Calculated properties

formula & space group & case & method & remark & result \\
\hline
Cu2In & #15 & +2.4% biaxial strain parallel to (010) & r2SCAN+SOC & - & density of electronic states g(E) within roughly 0.2 eV on either side of the Fermi level 0.271 states/eV per atom; elastic strain energy 7.701 meV atom⁻¹; mean biaxial stress (tension positive) 3.227 GPa \\
Pb2GeSi2 & #166 & - & optB86b-vdW & - & density of electronic states g(E) within roughly 0.2 eV on either side of the Fermi level 0.305 states/eV per atom \\
VSb2 & I4/mcm & -3% biaxial strain in the (110) plane, other dimensions held & WC & - & density of electronic states g(E) within roughly 0.2 eV on either side of the Fermi level 0.782 states/eV per atom \\
Ca3La2 & #166 & - & HISS & - & density of electronic states g(E) within roughly 0.2 eV on either side of the Fermi level 0.899 states/eV per atom \\
YAuIn & #189 & constrained to the YPdIn lattice & AM05 & doubtful & density of electronic states g(E) within roughly 0.2 eV on either side of the Fermi level 0.327 states/eV per atom \\
VPdSb & #216 & at a pressure of 2.5 GPa & GGA-PBEsol & - & density of electronic states g(E) within roughly 0.2 eV on either side of the Fermi level 1.135 states/eV per atom; average Fermi velocity 1.330 10⁵ m/s; spin polarization ratio near the Fermi energy 98.70 %; largest single-site spin moment (m_max) 1.888 μB \\
HfTiMoZn & #99 & - & HSE06 hybrid DFT & - & density of electronic states g(E) within roughly 0.2 eV on either side of the Fermi level 0.657 states/eV per atom; average Fermi velocity 4.130 10⁵ m/s \\
Ba2AuCu & #123 & - & rev-vdW-DF2 & - & density of electronic states g(E) within roughly 0.2 eV on either side of the Fermi level 0.901 states/eV per atom \\
Ti2Ta3 & #12 & - & OFR2 & - & density of electronic states g(E) within roughly 0.2 eV on either side of the Fermi level 1.568 states/eV per atom \\
Ta2Ni3Rh & R-3m & - & r2SCAN meta-GGA & doubtful: the average over energy may be far from the value at the Fermi level itself, and can even change the other way & density of electronic states g(E) within roughly 0.2 eV on either side of the Fermi level 1.127 states/eV per atom \\
ordered Sn0.125Si0.875 & #156 & - & vdW-DF3-opt1 & - & density of electronic states g(E) within roughly 0.2 eV on either side of the Fermi level 0.096 states/eV per atom \\
SrMgAu2In2 & #164 & - & HSE06 hybrid DFT & - & density of electronic states g(E) within roughly 0.2 eV on either side of the Fermi level 0.314 states/eV per atom \\
Mo6AlSi & Pm-3 & - & HSE06 hybrid DFT & - & density of electronic states g(E) within roughly 0.2 eV on either side of the Fermi level 0.375 states/eV per atom \\
TiGe & Cmcm & on the lattice of ZrGe & TM & - & density of electronic states g(E) within roughly 0.2 eV on either side of the Fermi level 0.648 states/eV per atom; average Fermi velocity 2.452 10⁵ m/s \\
NbSe & #187 & - & HSE06 hybrid DFT & - & density of electronic states g(E) within roughly 0.2 eV on either side of the Fermi level 0.548 states/eV per atom; average Fermi velocity 6.067 10⁵ m/s \\
NbIr4 & #87 & - & HISS & - & density of electronic states g(E) within roughly 0.2 eV on either side of the Fermi level 0.507 states/eV per atom; modulus of rigidity (Hill average) 209.3 GPa; Young's modulus (Voigt–Reuss–Hill average) 527.2 GPa; C11 620.3 GPa; C12 210.4 GPa; C13 266.0 GPa \\
TiTaNiAu & #99 & - & optB88-vdW & - & density of electronic states g(E) within roughly 0.2 eV on either side of the Fermi level 0.510 states/eV per atom; average Fermi velocity 4.390 10⁵ m/s \\
ZrFe4Pd & F-43m & - & r2SCAN+SOC & - & density of electronic states g(E) within roughly 0.2 eV on either side of the Fermi level 0.755 states/eV per atom; largest single-site spin moment (m_max) 2.610 μB; largest orbital moment magnitude on any atom 0.045 μB \\
SrMgGaGe2 & #119 & - & r2SCAN meta-GGA & - & density of electronic states g(E) within roughly 0.2 eV on either side of the Fermi level 0.310 states/eV per atom; modulus of rigidity (Hill average) 21.92 GPa; Young's modulus (Voigt–Reuss–Hill average) 57.77 GPa; C11 98.34 GPa; C12 25.74 GPa; C13 38.12 GPa \\
HfTi2InC & #123 & - & DFT-LDA & - & density of electronic states g(E) within roughly 0.2 eV on either side of the Fermi level 0.709 states/eV per atom \\
Ba2Cd2P2O & I4/mmm & on the lattice of Ba2Sr2P2O & WC & - & density of electronic states g(E) within roughly 0.2 eV on either side of the Fermi level 0.277 states/eV per atom \\
YRuAl2 & Cmcm & - & optB86b-vdW & - & density of electronic states g(E) within roughly 0.2 eV on either side of the Fermi level 0.708 states/eV per atom \\
CuAu2AsSe4 & #121 & - & r2SCAN+SOC & - & density of electronic states g(E) within roughly 0.2 eV on either side of the Fermi level 0.467 states/eV per atom \\
NaIn3 & #139 & - & WC & - & density of electronic states g(E) within roughly 0.2 eV on either side of the Fermi level 0.427 states/eV per atom; average Fermi velocity 10.12 10⁵ m/s \\